Calculated properties

We ran r2SCAN on F6KU in R-3, No. 148 and found that its computed band gap is 2.10 eV.
We ran AM05 on Ge5Si2Sn7 in Cm, No. 8 and found that its computed band gap is 0.00 eV.